Simulation summary

orthorhombic PdTa₂Si₂ (space group Immm); HSE06 hybrid DFT; bulk modulus B: 226 GPa
orthorhombic TlRb₂AsO₄ (space group Imm2); DFT (PBEsol); bulk modulus B: 27 GPa
PtI2Br2 (space group P2/m); DFT-LDA; bulk modulus B: 35 GPa
Ca4Bi6O13 (space group Amm2); MACE-MPA-0+D3(BJ) (machine-learned potential); bulk modulus B: 63 GPa
trigonal PtRbO₆I (space group P312); DFT (PBEsol); bulk modulus B: 56 GPa
tetragonal ZnLuCa (space group I4mm); SevenNet-l3i5 (machine-learned potential); bulk modulus B: 33 GPa
rhombohedral W₃V₂Ta₂ (space group R-3m); DFT (PBEsol); bulk modulus B: 252 GPa
cubic TaTiBa₂O₆ (space group Fm-3m); SevenNet-0 (machine-learned potential); bulk modulus B: 154 GPa
HgTeSeS (space group C2/m); rVV10; bulk modulus B: 33 GPa
B2 CuPd (space group Pm-3m); r2SCAN meta-GGA; bulk modulus B: 174 GPa
monoclinic BiCaS₂Br (space group C2/m); PET-MAD-S 1.6+D3(BJ) (machine-learned potential); bulk modulus B: 33 GPa
tetragonal MgCaAsH (space group P4/nmm); LDA+SOC; bulk modulus B: 50 GPa
monoclinic Au₂SrBa₄S₇O (space group Cm); MACE-MPA-0 (machine-learned potential); bulk modulus B: 37 GPa
monoclinic TlSbF₄ (space group C2); DFT (PBEsol); bulk modulus B: 13 GPa
rhombohedral SnCu₂Cl₆ (space group R3); rVV10; bulk modulus B: 21 GPa
rhombohedral BaLi₂Na₂P₂ (space group R-3m); HSE06 hybrid DFT; bulk modulus B: 36 GPa